At the PBEsol on r2SCAN+rVV10 geometries level, a freestanding (100)-oriented antipolar Pbca Hf0.5Zr0.5O2 thin film with a thickness of 6 cation layers (indexed on a 10.0 × 5.2 × 5.1 Å cell, Hf and Zr in alternate planes, with 1 NH3 taken up on each face per 27 Å² cell) (remark: not checked against measurements) shows a surface energy (mean of both faces, relative to the crystal and free NH3 at 0 K) of 0.9 J/m2, a relative energy (references: bulk monoclinic P21/c and free NH3, 0 K) of 296.0 meV per cation and a ΔE_bulk of the parent phase relative to the m-phase (P21/c) of 40.9 meV per cation.